[LAK on r²SCAN geometries] amorphous ternary oxide containing indium and zinc in a mole ratio of 1 to 1, O atom (bonded to 4 In at 2.08 to 2.59 Å), defect-free, quenched sample 5 (remark: such values missed their lab check; a learned potential made the glass): quadrupole coupling C_Q of ¹⁷O = 2.38 MHz
[HSE] zinc-blende GaAs (space group F-43m), Be on Ga's site next to a vacancy of As, net spin 1 μB at charge -1 and 0 μB at charge -2 (remark: one charge is never the lowest (negative U); the pair isn't bound at some charges; one vibration describes it poorly; such values missed their lab check): Huang Rhys factor (charge -1, from the geometry of charge -2) = 44, effective phonon energy (charge -1, along the -1/-2 configuration coordinate) = 8 meV, Huang Rhys factor (charge -2, from the geometry of charge -1) = 36, effective phonon energy (charge -2, along the -1/-2 configuration coordinate) = 13 meV, emission width at 0 K (hole capture at charge -2) = 0.12 eV
[LDA] an α-In2Se3-type monolayer of Ga2Se2Te (Se-Ga-Se-Ga-Te from the bottom), the polar form is the one with its fourfold metal below, in a form with the polarity reversed, on its own relaxed lattice (remark: not checked against measurements; rough, as the gap is nearly or fully closed; the gap closes away from the polar form, so it's sensitive to the k-mesh): energy relative to the polar form = 29.03 meV per 5-atom cell
[ωB97M-V/SMD//B3LYP-D4 with no outer waters] [Cr(C₂H₇O₇P₂)(H₂O)₅]²⁺ in aqueous solution, octahedral, quartet, ligand bound by 1 phosphoryl O, protonated at alcohol O and phosphoryl O ×3; ligand, in any protonation state: 1-hydroxyethane-1,1-diphosphonate: Wiberg bond order from Cr to the ligand's phosphoryl O = 0.48, lowest Wiberg bond order from Cr to water = 0.32, highest Wiberg bond order from Cr to water = 0.39
[DD-r²SCAN] alpha-quartz SiO2 (space group P3221), C on Si's site next to a vacancy of O, net spin 0 μB at charge -2 and 1 μB at charge -3, in a metastable form at charge -2 (remark: it has rearranged away from the named sites; an unsure charge correction): mass-weighted displacement ΔQ between the charge states (-2/-3) = 14.76 amu^½ Å, largest displacement of an atom between the charge states (-2/-3) = 1.74 Å
[DD-PBE0 on HSE06 geometries] HZO (HfZrO₄) (space group Pc), substitutional La impurity at the Hf site paired with a substitutional F impurity at the O site, polar orthorhombic phase, Hf and Zr in alternate (001) planes, charge -1, spin 1/2, on the O site with 1 Hf and 2 Zr at a mean 2.11 Å, about C1 symmetry, nucleus: Zr with 6 O at 2.10 to 2.40 Å and 1 F at 2.16 Å, with the most spin (remark: not checked against measurements): quadrupole coupling eQVzz/h of ⁹¹Zr = 23.9 MHz
[HSE06 on r²SCAN+rVV10 geometries] flat-constrained layered hexagonal GaN with 2.08% As substitution on the anion sublattice, stress-free, Ga48N47As cell (remark: not checked against measurements): energy relative to the wurtzite phase = 491.1 meV per formula unit
[r²SCAN with semicore states] amorphous In-Ga-Zn-O (In:Ga:Zn = 5:1:3), O atom (bonded to 3 In at 2.06 to 2.13 Å), defect-free, quenched sample 6 (remark: such values missed their lab check; a learned potential made the glass): quadrupole coupling C_Q of ¹⁷O = 4.91 MHz
[r²SCAN] amorphous In-Ga oxide (In:Ga = 1:5), O atom (bonded to 3 Ga; 2.88 Å from the defect) at an O vacancy holding two H (charge +2; as one H on metal and a hydroxyl; the missing O was bonded to 3 Ga; nearest metals Ga at 1.8 Å, Ga at 2.1 Å, Ga at 2.1 Å, Ga at 3.1 Å and Ga at 3.6 Å) (remark: such values missed their lab check; a learned potential made the glass): quadrupole coupling C_Q of ¹⁷O = 5.44 MHz, field-gradient asymmetry η = 0.18
[binary-encounter-Bethe (BEB) theory on G0W0 levels//ωB97X-D3(BJ)] gaseous TiCpH, name: (cyclopentadienyl)hydridotitanium (remark: not checked against measurements): total electron-impact ionization cross section at 8 eV = 0.137 Å², total electron-impact ionization cross section at 10 eV = 0.754 Å², total electron-impact ionization cross section at 12 eV = 2.02 Å², total electron-impact ionization cross section at 15 eV = 3.99 Å², total electron-impact ionization cross section at 20 eV = 7.46 Å², total electron-impact ionization cross section at 30 eV = 12.3 Å²
[PBEsol (partly with r²SCAN force constants) + T-matrix and Boltzmann transport] zinc-blende InP (space group F-43m), interstitial Pt, neutral, 1e20 defects/cm³ (remark: the same calculation in r2SCAN missed its lab check; from a small supercell, whose images affect the defect strongly; rough, as an atom is too loosely held to be harmonic): mean phonon-defect scattering rate from the force-constant change alone (0.5 THz) = 0.32 ns⁻¹, mean phonon-defect scattering rate from the force-constant change alone (1 THz) = 54 ns⁻¹, mean phonon-defect scattering rate from the force-constant change alone (1.5 THz) = 110 ns⁻¹, mean phonon-defect scattering rate from the force-constant change alone (2 THz) = 79 ns⁻¹, mean phonon-defect scattering rate from the force-constant change alone (3 THz) = 73 ns⁻¹
[DD-PBE0 on HSE06 geometries] α-alumina (space group R-3c), substitutional Y impurity at the Al site paired with a substitutional C impurity at the O site, charge +1, spin 1/2, about C1 symmetry, nucleus: Al with 5 O at 1.86 to 1.99 Å and 1 C at 2.10 Å, 2.1 Å from the atom with the most spin (remark: a lower, rearranged state exists; the isotropic part lacks core polarization): isotropic ²⁷Al hyperfine coupling a = 38.9 MHz, axial ²⁷Al hyperfine coupling b (A∥ = a + 2b) = 6.83 MHz